DFT results

Formula & Space group & System & Method & Result \\
\hline
ordered Sn$_{0.1}$Ge$_{0.9}$ & #8 & B$_\text{Ge}$ (site 4 of 5), site fraction 1/27 & DFT-r2SCAN & electronic DOS in a window of about ±0.4 eV centered on the Fermi energy 0.120 states/eV per atom \\
Al$_4$Pt$_2$TiW & #25 & In$_\text{Al}$ (site 2 of 4), site fraction 1/16 & r2SCAN+SOC & electronic DOS in a window of about ±0.4 eV centered on the Fermi energy 0.505 states/eV per atom \\
TiV2Ir & F-43m & neutral Ir vacancy, 32-atom cell & vdW-DF2 & electronic DOS in a window of about ±0.4 eV centered on the Fermi energy 1.091 states/eV per atom; near-E$_F$ spin polarization -1.56 %; total magnetic moment per cell 1.2 μ_B; maximum local spin moment 0.915 μ_B \\
MgSn$_3$ & #139 & neutral V$_\text{Sn}$ (site 2 of 2), 32-site supercell & DFT-HSE06 & electronic DOS in a window of about ±0.4 eV centered on the Fermi energy 0.458 states/eV per atom \\